AlH2(N(CH3)3) adsorbed on Al/Ru-terminated RuAl(110) / rev-vdW-DF2 / shortest Al–Ru bond length between adsorbate and surface: 2.35 Å / nearest-neighbor distance from adsorbate Al to surface Al: 2.72 Å / shortest H–Ru bond length between adsorbate and surface: 1.70 Å / d_Al–N of the adsorbed species: 2.02 Å / d_C–N of the adsorbed species: 1.49 Å / d_Al–H of the adsorbed species: 1.93 Å